{"compound": "VTi3Zr2O2", "space_group": "Imm2", "system": "under uniaxial strain of -2.4% in the [010] direction", "method": "PBEsol+U", "density of states within about 0.2 eV of the Fermi level [states/eV per atom]": 0.613}
{"compound": "SrLa2AlO", "space_group": "P4/mmm", "method": "OFR2", "energy of formation [eV/atom]": -1.33}
{"compound": "MgZr3", "space_group": "Pmmm", "system": "in the unit cell of Zr3Zn", "method": "DFT-LDA", "remark": "doubtful", "mean Fermi velocity [10⁵ m/s]": 3.108}
{"compound": "Ti2SbS", "space_group": "R3m", "method": "DFT (r2SCAN)", "lattice constant a [Å]": 3.566, "lattice constant c [Å]": 19.35, "density [g/cm³]": 5.832, "mean distance to the nearest neighbour [Å]": 2.517}
{"compound": "NbTlNa2O4", "space_group": "I-42m", "system": "-3% equibiaxial strain in (001)", "method": "r2SCAN+D3(BJ)", "energy relative to the unstrained cell [meV/atom]": 6.695, "mean in-plane stress, positive in tension [GPa]": -1.992}
{"compound": "MnV3Ta2", "space_group": "R-3m", "method": "PET-OMat-S (machine-learned potential)", "remark": "without LO-TO splitting", "top optical phonon [cm-1]": 391}
{"compound": "CdB2GeO6", "space_group": "R-3", "method": "evGW0@r2SCAN", "theoretical band gap [eV]": 6.23}
{"compound": "Li2ThSr2Se5", "space_group": "C2/m", "system": "in the unit cell of Sr2ThLi2S5", "method": "DFT (r2SCAN)", "mean distance to the nearest neighbour [Å]": 2.664, "mean distance from the Se site to its first shell of neighbours [Å]": 2.872}
{"compound": "HfCaN2", "space_group": "I41/amd", "method": "hybrid DFT (HSE06)", "theoretical band gap [eV]": 1.08}
{"compound": "NbAlO4", "space_group": "I41md", "system": "shear strain of +1.5% between the [001] and [100] directions", "method": "MACE-MPA-0 (machine-learned potential)", "remark": "without LO-TO splitting", "top optical phonon [cm-1]": 809}
{"compound": "MgBa4Te5", "space_group": "R-3m", "method": "DFT (PBEsol)", "bulk modulus [GPa]": 35}
{"compound": "Al2Li2Te3Se", "space_group": "C2", "method": "DFT (r2SCAN)", "volume [Å³/atom]": 28.3}
{"compound": "ZrSi2C3", "space_group": "Imm2", "method": "PET-MAD-S 1.6 (machine-learned potential)", "remark": "without LO-TO splitting", "top optical phonon [cm-1]": 819}
{"compound": "NaLi2Ag3C6", "space_group": "R32", "method": "DFT (r2SCAN)", "energy of formation [eV/atom]": 0.31}
{"compound": "CaGeF6", "space_group": "Fm-3m", "method": "DFT (PBEsol)", "remark": "doubtful", "hole mass (harmonic mean over directions) [m_e]": 4.466}
{"compound": "NbAlBa2O6", "space_group": "Fm-3m", "method": "DFT (r2SCAN)", "remark": "without LO-TO splitting", "top optical phonon [cm-1]": 761}
{"compound": "Ga4Br3Cl", "space_group": "Cm", "method": "HSE06+D3(BJ)", "volume [Å³/atom]": 27.8}
{"compound": "VGaO4", "space_group": "Cmcm", "method": "DFT (PBEsol)", "mean electron mass [m_e]": 2.89}
{"compound": "H4PbNCl3", "space_group": "R3", "system": "shear strain of +3.38% between the [1-100] and [0001] directions", "method": "CHGNet 0.3.0+D3(BJ) (machine-learned potential)", "energy relative to the unstrained cell [meV/atom]": 0.337, "shear stress [GPa]": 0.132}
{"compound": "VGaF6", "space_group": "R-3", "system": "on the lattice of NiGaF6", "method": "DFT (r2SCAN)", "lowest optical phonon at the zone centre (negative if imaginary) [cm⁻¹]": 163.2}
{"compound": "NbGaBa2O6", "space_group": "I4/mmm", "system": "in the unit cell of Sr2GaNbO6", "method": "HSE06+BSE", "binding energy of the lowest direct exciton [eV]": 0.793, "refractive index at 589 nm with excitons": 2.251}
{"compound": "TaZrSi2", "space_group": "P21/m", "method": "DFT (PBEsol)", "phonon-limited resistivity at 300 K [μΩ cm]": 36.7}
{"compound": "ordered Si1.5Ge0.5C3", "space_group": "Cm", "system": "-0.75% equibiaxial strain in (100)", "method": "OFR2", "volume [Å³/atom]": 10.1}
{"compound": "Sc2YLaGe2O10", "space_group": "C2", "method": "r2SCAN+D3(BJ)-ATM", "hole mass (harmonic mean over directions) [m_e]": 1.147}